DFT results

When P3_121 GeO2 (10-10)/Fm-3m Au (111) is calculated with r2SCAN+rVV10 (remark: this method missed its lab check), the total (electronic + ionic) dielectric constant of the film's bulk phase along the interface normal is 6.02 and the bulk ε∞,zz of the film material (z along the film normal) is 2.99.
When P4/nmm LaOF (100)/Im-3m Nb (110) is calculated with r2SCAN+rVV10 (remark: this method missed its lab check), the total (electronic + ionic) dielectric constant of the film's bulk phase along the interface normal is 14.9 and the bulk ε∞,zz of the film material (z along the film normal) is 3.55.
We ran r2SCAN+rVV10 on Pnma SrZrO3 (010)/P-6m2 WN (10-10) (remark: this method missed its lab check) and found that its total (electronic + ionic) dielectric constant of the film's bulk phase along the interface normal is 36.0 and its bulk ε∞,zz of the film material (z along the film normal) is 4.25.
We ran r2SCAN+rVV10 on Pnma LaYO3 (001)/Im-3m Mo (110) (remark: this method missed its lab check) and found that its total (electronic + ionic) dielectric constant of the film's bulk phase along the interface normal is 30.7 and its bulk ε∞,zz of the film material (z along the film normal) is 4.38.